Compound	Case	Method	Remark	Result
reaction RuCp2(g) + CH3CH2OH(g) → Ru(s) + 2 CpH(g) + CH3CHO(g)	-	r2SCAN+rVV10//rev-vdW-DF2	this method missed its lab check, putting depositions too far uphill	reaction free energy with each gas at 1 bar (200 °C) 0.12 eV; reaction free energy with each gas at 1 bar (300 °C) -0.08 eV
reaction 1/2 [RhCl(CO)2]2(g) + 1/2 chd(g) → Rh(s) + 1/2 C6H6(g) + 2 CO(g) + HCl(g)	chd: 1,3-cyclohexadiene	rev-vdW-DF2	this method missed its lab check, putting depositions too far uphill	reaction free energy with each gas at 1 bar (200 °C) -0.27 eV; reaction free energy with each gas at 1 bar (300 °C) -0.60 eV
the reaction Ni(PF3)4(g) + SiH3N(CH3)2(g) → NiSi(s) + 4 PF3(g) + CH3NCH2(g) + 2 H2(g)	-	rev-vdW-DF2	this method missed its lab check, putting depositions too far uphill	reaction free energy with each gas at 1 bar (200 °C) -1.74 eV; reaction free energy with each gas at 1 bar (300 °C) -2.46 eV; reaction free energy with each gas at 1 bar (400 °C) -3.17 eV